Calculated properties

## monoclinic Ga8Nb7PO32 (Cm)
r2SCANh results
computed energy gap: 4.6 eV

## tetragonal RbCO (I4/mmm)
HSE results
computed energy gap: 3.5 eV